bixbyite In2O3, O–O complex (O_{i}–O_{i}), charge +1, spin 1/2, about C1 symmetry, nucleus: In with 5 O at 2.06 to 2.20 Å, 3.02 Å from the atom with the most spin / PBEsol on HSE06 geometries (remark: the isotropic part lacks core polarization) / Fermi contact hyperfine parameter a of ¹¹⁵In -33.2 MHz / ¹¹⁵In anisotropic HF coupling A_aniso (A∥ = A_iso + 2A_aniso) 3.24 MHz
monoclinic InGaZnO4 (P2/m, No. 10), N–Ga complex (N_{O}–Ga_{Zn}), Ga and Zn ordered in rows, charge +1, spin 1/2, on the O site with 2 Ga and 2 Zn at a mean 2.03 Å, about Cs symmetry, nucleus: In with 6 O at 2.14 to 2.22 Å, 3.22 Å from the atom with the most spin / DD-PBE0 on HSE06 geometries (remark: the isotropic part lacks core polarization) / Fermi contact hyperfine parameter a of ¹¹⁵In -21.6 MHz / ¹¹⁵In anisotropic HF coupling A_aniso (A∥ = A_iso + 2A_aniso) -0.33 MHz